When K1 O12 P3 Sn2 (R-3c, No. 167) is calculated with r2SCAN shifted to the HSE06 gap, the refractive index at 589 nm (across c) is 1.61 and the refractive index at 589 nm (along c) is 1.62.
We ran r2SCAN shifted to the HSE06 gap on EuI2·2H2O (C2/c, No. 15) and found that its refractive index at long wavelengths is 1.82, its electronic permittivity is 3.32, its refractive index at 589 nm is 1.86, its birefringence at long wavelengths is 0.102, its birefringence at 589 nm is 0.110 and its Abbe number is 31.
When C12H12FN5O3 (P-1, No. 2) is calculated with r2SCAN+SOC, the valence spin splitting is 0.00 meV, the valence spin splitting coefficient α is 0.00 eV Å, the conduction spin splitting is 0.00 meV and the conduction spin splitting coefficient α is 0.00 eV Å.
We ran r²SCAN on Sc4Pt2AgAu (R-3m) and found that its elastic constant (C11) is 182 GPa, its elastic constant (C12) is 102 GPa, its elastic constant (C13) is 97.4 GPa, its elastic constant (C33) is 174 GPa, its elastic constant (C44) is 32.7 GPa and its elastic constant (C14) is -4.8 GPa.
We ran r2SCAN shifted to the HSE06 gap+SOC on Ca3 P4 U1 (P2/c, No. 13) and found that its refractive index at long wavelengths is 3.28, its electronic permittivity is 10.8, its refractive index at 589 nm is 3.74, its birefringence at long wavelengths is 0.285, its birefringence at 589 nm is 0.272 and its onset of direct absorption at 1 per μm is 1.46 eV.
We ran r²SCAN on Ag5 Ga4 Zn2 (C2/m, No. 12) and found that its mean Bader basin volume (Ag) is 18.5 Å³, its mean Bader basin volume (Zn) is 14.1 Å³ and its mean Bader basin volume (Ga) is 16.1 Å³.
We ran r2SCAN+U on Ba1 Cu4 O16 Sr1 V4 (I-42d, No. 122) and found that its net magnetic moment is 0.00 μB per atom.
When La2CrGa6 (Fm-3m) is calculated with r²SCAN, the states at the Fermi level per eV per atom of its element (La 5d) is 0.57, the states at the Fermi level per eV per atom of its element (La 4f) is 0.075, the states at the Fermi level per eV per atom of its element (Cr 3d) is 0.61, the states at the Fermi level per eV per atom of its element (Ga 4s) is 0.017 and the states at the Fermi level per eV per atom of its element (Ga 4p) is 0.23.
When Hg1 O4 Y2 (C2/m, No. 12) is calculated with r²SCAN, the calculated least direct gap with spin-orbit coupling is 2.86 eV.
We ran r²SCAN on Ni2IrSb6 (P-31m) and found that its colour CIELAB (L*) is 84, its colour CIELAB (a*) is -2, its colour CIELAB (b*) is 0.00 and its colour CIELAB (C*) is 2.
We ran r²SCAN on Bi2 Ga12 O27 Sr6 (R3, No. 146) and found that its mean electron effective mass is 1.40 electron masses.
When Ca2AgOsO6 (R3) is calculated with r²SCAN, the site moments (Ag) is -0.05 μB and the site moments (Os) is 0.48 μB.